formula & space group & functional & volume [Å³/atom] \\
\hline
CrMoSe4 & Pm & r2SCAN+rVV10 & 20.3 \\
Y2ThGe4Si8O4 & R-3m & DFT-r2SCAN & 18.8 \\
Al$_{6}$Ge$_{5}$ & R$\bar{3}$c, #167 & DFT-r2SCAN & 20.1 \\
Ba$_{7}$Cd$_{2}$Zn$_{4}$Hf$_{4}$O$_{21}$ & C2/m, #12 & DFT-r2SCAN & 14.9 \\